First-principles data

- SiGe (F-43m) with Al replacing 3.7% of the Si atoms (8.7×10²⁰ cm⁻³), ordered alloy, neutral dopants in a periodic supercell, undoped r2SCAN lattice parameters, without SOC: DFT-r2SCAN (remark: not checked against measurements) Fermi level position below the valence band maximum 0.317 eV, E_C − E_F 1.025 eV
- GaAs (F-43m) with Si replacing 1.56% of the As atoms (3.4×10²⁰ cm⁻³), neutral dopants in a periodic supercell, undoped r2SCAN lattice parameters, without SOC: DFT-r2SCAN (remark: not checked against measurements) Fermi level position below the valence band maximum 0.140 eV, E_C − E_F 1.047 eV
- Si₃Ge in the P-4m2 structure with 4.17% Al occupancy of the Si sublattice (1.5×10²¹ cm⁻³), ordered alloy, periodic array of neutral dopants, site beside 2 Si and 2 Ge, at the undoped r2SCAN lattice, site symmetry mm2, no spin-orbit coupling: TASK on r2SCAN geometries (remark: not checked against measurements; another form is close in energy, and other methods may prefer it) Fermi level position below the valence band maximum 0.434 eV, E_C − E_F 1.098 eV
- Nb-substituted 2H-MoTe₂ (P63/mmc, 12.5% of the Mo sublattice, 1.6×10²¹ dopants/cm³), layered bulk, neutral dopants in a periodic supercell, undoped r2SCAN+rVV10 lattice parameters, without SOC: LAK on r2SCAN+rVV10 geometries (remark: not checked against measurements) distance of the Fermi level below the top of the valence band when as many holes are added to the undoped host's rigid bands 0.211 eV, N(E_F) of the undoped host with rigid bands at the same hole concentration 1.7e+22 per eV per cm³
- 2H-MoSe₂:As (P63/mmc, [As] = 5.0×10²⁰ cm⁻³, 1.56% of Se sites), layered bulk, neutral dopants in a periodic supercell, undoped r2SCAN+rVV10 lattice parameters, without SOC: LAK on r2SCAN+rVV10 geometries (remark: not checked against measurements; the sampled k-points may miss some valleys) depth of the Fermi level below the VBM (pristine host, same hole density, compensating jellium) 0.243 eV
- 3C polytype of SiC (F-43m) with gallium substituting for 3.7% of the silicon at a dopant density of 1.8×10²¹ cm⁻³, neutral dopants in a periodic supercell, undoped r2SCAN lattice parameters, without SOC: DFT-r2SCAN (remark: not checked against measurements; the Fermi level is uncertain) Fermi level position below the valence band maximum 0.192 eV, E_C − E_F 1.830 eV
- 1.3×10²¹ cm⁻³ Al-doped SiC (polytype 4H, P63mc, Si-site dopant fraction 2.78%), neutral impurity under periodic boundary conditions, hexagonal-layer site surrounded by 4 C, site-symmetry group 3m, cell held at the undoped r2SCAN lattice, without spin-orbit coupling: LAK on r2SCAN geometries (remark: not checked against measurements; another form is close in energy, and other methods may prefer it) depth of the Fermi level below the VBM (pristine host, same hole density, compensating jellium) 0.199 eV
- 2H-MoS₂:As (P63/mmc, [As] = 7.7×10²⁰ cm⁻³, 2.08% of S sites), layered bulk, neutral dopants in a periodic supercell, undoped r2SCAN+rVV10 lattice parameters, without SOC: HSE06 on r2SCAN+rVV10 geometries (remark: not checked against measurements) distance of the Fermi level below the top of the valence band when as many holes are added to the undoped host's rigid bands 0.408 eV, N(E_F) of the undoped host with rigid bands at the same hole concentration 3.2e+21 per eV per cm³
- F-43m GaAs with [Zn_Ga] = 1.4×10²¹ cm⁻³ (6.25% of Ga sites), neutral dopants in a periodic supercell, undoped r2SCAN lattice parameters, without SOC: HSE06 on r2SCAN geometries (remark: not checked against measurements) depth of the Fermi level below the VBM (pristine host, same hole density, compensating jellium) 0.358 eV
- F-43m GaAs with [Be_Ga] = 1.4×10²¹ cm⁻³ (6.25% of Ga sites), neutral dopants in a periodic supercell, undoped r2SCAN lattice parameters, without SOC: LAK on r2SCAN geometries (remark: not checked against measurements) distance of the Fermi level below the top of the valence band when as many holes are added to the undoped host's rigid bands 0.342 eV, N(E_F) of the undoped host with rigid bands at the same hole concentration 6.5e+21 per eV per cm³
- In-doped Si₃Ge (P-4m2, 2.08% of Si sites substituted, 7.5×10²⁰ cm⁻³), ordered alloy, periodic array of neutral dopants, site beside 2 Si and 2 Ge, at the undoped r2SCAN lattice, site symmetry mm2, no spin-orbit coupling: DFT-r2SCAN (remark: not checked against measurements; another form is close in energy, and other methods may prefer it) Fermi level position below the valence band maximum 0.241 eV, E_C − E_F 0.687 eV
- 2H-MoS2 (P63/mmc) with Ta on 4.17% of the Mo sites (7.7×10²⁰ cm⁻³), bulk layered crystal, periodic array of neutral dopants, at the undoped r2SCAN+rVV10 lattice, no spin-orbit coupling: r2SCAN on r2SCAN+rVV10 geometries (remark: not checked against measurements) distance of the Fermi level below the top of the valence band when as many holes are added to the undoped host's rigid bands 0.382 eV, N(E_F) of the undoped host with rigid bands at the same hole concentration 3.4e+21 per eV per cm³
- 2H-MoSe₂:P (P63/mmc, [P] = 6.7×10²⁰ cm⁻³, 2.08% of Se sites), layered bulk, neutral dopants in a periodic supercell, undoped r2SCAN+rVV10 lattice parameters, without SOC: TASK on r2SCAN+rVV10 geometries (remark: not checked against measurements; the sampled k-points may miss some valleys) depth of the Fermi level below the VBM (pristine host, same hole density, compensating jellium) 0.304 eV
- InP (F-43m) with Cd replacing 3.7% of the In atoms (7.3×10²⁰ cm⁻³), ordered neutral dopants, r2SCAN+rVV10 lattice parameters of the pristine host, spin-orbit coupling neglected: DFT-r2SCAN (remark: not checked against measurements) distance of the Fermi level below the top of the valence band when as many holes are added to the undoped host's rigid bands 0.196 eV, N(E_F) of the undoped host with rigid bands at the same hole concentration 5.7e+21 per eV per cm³
- silicon (space group Fd-3m) substitutionally doped with aluminum to 7.7×10²⁰ atoms/cm³ (1.56 atomic percent), neutral dopants in a periodic supercell, undoped r2SCAN lattice parameters, without SOC: LAK on r2SCAN geometries (remark: not checked against measurements) distance of the Fermi level below the top of the valence band when as many holes are added to the undoped host's rigid bands 0.254 eV, N(E_F) of the undoped host with rigid bands at the same hole concentration 4.8e+21 per eV per cm³
- InP (F-43m) with Be replacing 3.7% of the In atoms (7.3×10²⁰ cm⁻³), ordered neutral dopants, r2SCAN+rVV10 lattice parameters of the pristine host, spin-orbit coupling neglected: HSE06 on r2SCAN geometries (remark: not checked against measurements) distance of the Fermi level below the top of the valence band when as many holes are added to the undoped host's rigid bands 0.204 eV, N(E_F) of the undoped host with rigid bands at the same hole concentration 5.5e+21 per eV per cm³
- InP (F-43m) with Mg replacing 3.12% of the In atoms (6.1×10²⁰ cm⁻³), ordered neutral dopants, r2SCAN+rVV10 lattice parameters of the pristine host, spin-orbit coupling neglected: TASK on r2SCAN geometries (remark: not checked against measurements) Fermi level position below the valence band maximum 0.175 eV, E_C − E_F 2.038 eV
- 3C polytype of SiC (F-43m) with gallium substituting for 3.12% of the silicon at a dopant density of 1.5×10²¹ cm⁻³, neutral dopants in a periodic supercell, undoped r2SCAN lattice parameters, without SOC: HSE06 on r2SCAN geometries (remark: not checked against measurements) depth of the Fermi level below the VBM (pristine host, same hole density, compensating jellium) 0.173 eV
- 4H-SiC (P63mc) with B on 2.08% of the C sites (1.0×10²¹ cm⁻³), periodic array of neutral dopants, site beside 4 Si (quasi-cubic), at the undoped r2SCAN lattice, site symmetry 3m, no spin-orbit coupling: TASK on r2SCAN geometries (remark: not checked against measurements; another form is close in energy, and other methods may prefer it) distance of the Fermi level below the top of the valence band when as many holes are added to the undoped host's rigid bands 0.168 eV, N(E_F) of the undoped host with rigid bands at the same hole concentration 9e+21 per eV per cm³
- silicon (space group Fd-3m) substitutionally doped with thallium to 7.7×10²⁰ atoms/cm³ (1.56 atomic percent), neutral dopants in a periodic supercell, undoped r2SCAN lattice parameters, without SOC: TASK on r2SCAN geometries (remark: not checked against measurements) Fermi level position below the valence band maximum 0.257 eV, E_C − E_F 1.082 eV
- germanium (space group Fd-3m) substitutionally doped with indium to 3.4×10²⁰ atoms/cm³ (0.781 atomic percent), periodically repeated neutral dopants, lattice constants fixed at the undoped r2SCAN values, no SOC, L-point conduction band edge: LAK on r2SCAN geometries (remark: not checked against measurements) Fermi level position below the valence band maximum 0.201 eV, E_C − E_F 0.893 eV
- Si₃Ge in the P-4m2 structure with 12.5% Ga occupancy of the Ge sublattice (1.5×10²¹ cm⁻³), ordered alloy, neutral dopants in a periodic supercell, undoped r2SCAN lattice parameters, without SOC: HSE06 on r2SCAN geometries (remark: not checked against measurements) distance of the Fermi level below the top of the valence band when as many holes are added to the undoped host's rigid bands 0.423 eV, N(E_F) of the undoped host with rigid bands at the same hole concentration 5.9e+21 per eV per cm³
- F-43m GaAs with [Si_As] = 1.4×10²¹ cm⁻³ (6.25% of As sites), neutral dopants in a periodic supercell, undoped r2SCAN lattice parameters, without SOC: DFT-r2SCAN (remark: not checked against measurements) depth of the Fermi level below the VBM (pristine host, same hole density, compensating jellium) 0.346 eV
- 2H-WS₂:Nb (P63/mmc, [Nb] = 5.7×10²⁰ cm⁻³, 3.12% of W sites), layered bulk, neutral dopants in a periodic supercell, undoped r2SCAN+rVV10 lattice parameters, without SOC: LAK on r2SCAN+rVV10 geometries (remark: not checked against measurements) Fermi level position below the valence band maximum 0.339 eV, E_C − E_F 1.493 eV